Calculated properties

| Formula | Symmetry | Case | Method | Remark | Result |
|---|---|---|---|---|---|
| beta-Ga2O3 | C2/m | Mn on Ga's site, charge 0, spin 2, on the Ga site with 6 O at a mean 2.00 Å, about C1 symmetry, nucleus: O with 2 Ga at 1.81 to 1.90 Å and 1 Mn at 2.07 Å, 2.07 Å from the atom with the most spin | HSE | the sign means little, as η is near 1 | oxygen-17 quadrupole coupling constant (QCC) -4.44 MHz; ηQ 0.91 |
| sapphire (Al2O3) | - | Sn-for-Al substitution, charge 0, spin 1/2, about C3 symmetry, nucleus: O with 3 Al at 1.82 to 1.93 Å and 1 Sn at 2.07 Å, 2.07 Å from the atom with the most spin, mean of 3 alike | r2SCAN on HSE06 geometries | this charge is never the stable one | oxygen-17 quadrupole coupling constant (QCC) 2.00 MHz; local spin population from Voronoi analysis 0.134 electrons |
| monoclinic HfO2 | P21/c | interstitial Mo, charge +2, spin 1, about Ci symmetry, nucleus: O with 4 Hf at 2.18 to 2.44 Å and 1 Mo at 2.37 Å, 2.37 Å from the atom with the most spin, mean of 2 alike | r2SCAN on HSE06 geometries | the ground state is unsure | oxygen-17 quadrupole coupling constant (QCC) -3.30 MHz; local spin population from Voronoi analysis 0.014 electrons |
| monoclinic ZrO2 | P21/c | Al on Zr's site, charge 0, spin 1/2, about C1 symmetry, nucleus: O with 3 Zr at 2.05 to 2.20 Å, 2.77 Å from the atom with the most spin | DD-PBE0 on HSE06 geometries | a lower, rearranged state exists; the sign means little, as η is near 1 | oxygen-17 quadrupole coupling constant (QCC) 1.04 MHz |
| bixbyite In2O3 | Ia-3 | N on O's site, charge +3, spin 1, about C1 symmetry, nucleus: O with 1 N at 1.26 Å and 1 In at 2.37 Å, 1.26 Å from the atom with the most spin | r2SCAN on HSE06 geometries | - | oxygen-17 quadrupole coupling constant (QCC) -7.47 MHz; local spin population from Voronoi analysis 0.572 electrons |
| InGaZnO4 | P2/m | Hf on In's site next to a vacancy of Ga, Ga and Zn ordered in rows, charge -1, spin 1/2, on the In site with 6 O at a mean 2.19 Å, about C1 symmetry, nucleus: O with 2 Ga at 1.89 to 1.91 Å and 1 Zn at 2.00 Å, 2.59 Å from the atom with the most spin | r2SCAN on HSE06 geometries | - | oxygen-17 quadrupole coupling constant (QCC) 4.71 MHz; local spin population from Voronoi analysis 0.045 electrons |
| α-quartz O2Si | P3221, #154 | interstitial C, charge +1, spin 1/2, about C1 symmetry, nucleus: O with 1 C at 1.17 Å, part of the defect and with the most spin | r2SCAN on HSE06 geometries | a lower, rearranged state exists | oxygen-17 quadrupole coupling constant (QCC) -4.18 MHz; local spin population from Voronoi analysis 0.443 electrons |
| hexagonal La2O3 | - | La vacancy, charge 0, spin 1/2, about C1 symmetry, nucleus: O with 1 O at 1.33 Å and 5 La at 2.78 to 2.91 Å, 1.33 Å from the atom with the most spin | PBEsol on HSE06 geometries | a lower, rearranged state exists; the state is in doubt; the sign means little, as η is near 1 | oxygen-17 quadrupole coupling constant (QCC) -13.1 MHz |